First-principles data

compound, space group, system, observed, theory, remark, result
YScCu₂O₂Te₂, "P4mm, No. 99", -, -, DFT-r2SCAN, -, directional harmonic mean hole mass ⟨1/m_h*⟩⁻¹ 0.468 m0
TlCdCrCl₆, "P312, No. 149", -, -, MACE-MPA-0 (machine-learned potential), -, polycrystalline shear modulus in the Voigt-Reuss-Hill approximation 6.10 GPa; Hill Young's modulus E_H 16.01 GPa; elastic stiffness constant C11 33.53 GPa; elastic stiffness constant C12 16.69 GPa; elastic stiffness constant C13 7.90 GPa; elastic stiffness constant C33 13.70 GPa
RbSe₃, "P1̄, No. 2", -, -, DFT-HSE06, -, crystal density 3.806 g/cm3; mean nearest-neighbor separation 2.636 angstrom; unit-cell edge length a 4.864 angstrom; unit cell dimension b 10.25 angstrom; lattice parameter c 11.43 angstrom; average distance between Rb and its 11 nearest neighbours 3.830 angstrom
VAl12, Im-3, "(001) surface, 7.5 Å film", -, DFT-PBEsol, -, spin polarisation in the vicinity of the Fermi level 1.17 %; max. atomic spin moment m_s 0.602 Bohr magnetons
Ti₃Se₄, "P6₃/m, No. 176", "Hf replacing Ti, 1 in 12", -, DFT-r2SCAN, -, energy of substitution -0.03 eV
LiRuO3, C2/m, "neutral Ru-on-Li antisite, 30-atom cell, from the pure elements", -, optB88-vdW, doubtful: it includes the strain energy of another functional's geometry, defect formation enthalpy ΔH_f 2.51 eV
MnW₃Fe₂B₄, "Amm2, No. 38", -, -, DFT-r2SCAN, -, total magnetic moment per atom 0.66 μB per atom
NaBaSrO₆I, "F4̄3m, No. 216", -, -, MACE-MPA-0 (machine-learned potential), -, formation energy from the elements -1.95 eV per atom
MnCoPd₃Ni₃, "P4mm, No. 99", "Mg replacing Mn, 1 in 4", -, DFT-PBEsol, -, average DOS within approximately ±0.4 eV of the Fermi level 1.147 states/eV per atom; spin polarisation in the vicinity of the Fermi level -49.13 %; total spin magnetic moment of the cell 29.08 Bohr magnetons; max. atomic spin moment m_s 3.444 Bohr magnetons
Cs3H2F, I4/mmm, "(100) surface, 8.7 Å film", -, HSEsol, -, theoretical minimum direct band gap 2.936 eV
(0 1 0) Al₅P₄As surface, "Cm, No. 8", 3.9 Å film, -, DFT-HSE06, -, conduction band minimum below the vacuum level 3.51 eV
(0001) NbNi₃ surface, "R3̄m, No. 166", 19.2 Å film, -, HSE12, -, workfunction 4.97 eV
Hf3NbC2Si2, P3m1, "(11-20) surface, 8.0 Å film", -, DFT-r2SCAN, -, surface formation energy 2.26 J m-2
CuAsSe₂, "Pna2₁, No. 33", -, "CuAsSe2 (phase not stated): formation enthalpy -73.8 kJ/mol (298 K, EMF)", DFT (LDA), doubtful: it includes the strain energy of another functional's geometry, formation energy from the elements 0.05 eV per atom
PdCu₂Sn₄, "R3̄m, No. 166", -, -, DFT-PBEsol, -, average DOS within approximately ±0.2 eV of the Fermi level 0.368 states/eV per atom
Zn₂Mo₃O₈, "P6₃mc, No. 186", "W replacing Zn (4-fold site), 1 in 4", -, DFT-r2SCAN, doubtful: a label or description may not fit the structure that was computed, energy of substitution 2.44 eV
RuPtCuAl6, P4mm, -, -, DFT-r2SCAN, -, average DOS within approximately ±0.4 eV of the Fermi level 0.371 states/eV per atom
Ni₈CuAg₅, "Amm2, No. 38", -, -, MACE-MPA-0 (machine-learned potential), -, shear sound speed (polycrystalline) 2.369 km/s; Debye temperature from elastic constants 331.4 K
MgZnGa₆, "P4/mmm, No. 123", "neutral vacant Mg site, 32-atom cell, from the pure elements", -, LDA+SOC, doubtful: it includes the strain energy of another functional's geometry, defect formation enthalpy ΔH_f 0.74 eV
SnSiO₄, "F4̄3m, No. 216", -, -, DFT-PBEsol, -, theoretical energy band gap 2.95 eV
Ta₂NbWS₈, "P3m1, No. 156", "vanadium replacing Ta (site 2 of 2), 1 in 6", -, DFT-HSE06, doubtful: it includes the strain energy of another functional's geometry, energy of substitution -0.69 eV
CaYPt₂, "P4/mmm, No. 123", "neutral vacant Pt site, 32-atom cell", -, DFT-HSE06, -, average DOS within approximately ±0.4 eV of the Fermi level 0.385 states/eV per atom
CoAlSi, "F4̄3m, No. 216", -, -, HSE12, -, average DOS within approximately ±0.4 eV of the Fermi level 0.445 states/eV per atom
Ba₆GaSb₂, "P31m, No. 157", "neutral vacant Sb site, 27-atom cell, from the pure elements", -, SevenNet-0 (machine-learned potential), -, defect formation enthalpy ΔH_f 2.74 eV
WCo₃Al₂, "P4/mmm, No. 123", -, -, EAM (force field), doubtful: it relaxed to a cell whose proportions differ from the given one's by over 8%; without LO-TO splitting, top zone-centre optical mode 291 cm⁻¹
(112̄0) MgVN₂ surface, "R3̄m, No. 166", 8.7 Å film, -, DFT-HSE06, -, VBM depth below vacuum 3.65 eV
Ti3GaN2, P63/mmc, "neutral B interstitial, 48-atom cell", -, DFT-r2SCAN, -, average DOS within approximately ±0.4 eV of the Fermi level 0.422 states/eV per atom
CrRu5, P1, -, -, DFT-r2SCAN, -, unit-cell edge length a 2.691 angstrom; unit cell dimension b 5.009 angstrom; lattice parameter c 6.289 angstrom; crystal density 11.66 g/cm3; mean nearest-neighbor separation 2.594 angstrom; average distance between Cr and its 12 nearest neighbours 2.639 angstrom
Zn₃TeSe₂, "I2₁2₁2₁, No. 24", -, -, Stillinger-Weber (force field), -, V/N 23.5 Å3/atom
In₂PSb, "P3̄m1, No. 164", "neutral vacant P site (site 1 of 2), 36-atom cell, from the pure elements", -, PET-OMat-S (machine-learned potential), -, defect formation enthalpy ΔH_f 0.44 eV
Sc3CoZn2, P4/mmm, "neutral Sc vacancy (next to 4 Co, 6 Sc and 4 Zn), 24-atom cell", -, BEEF-vdW, doubtful, total spin magnetic moment of the cell 1.093 Bohr magnetons
SbSeCl, "P3m1, No. 156", -, -, r2SCAN+D3(BJ), -, V/N 28.1 Å3/atom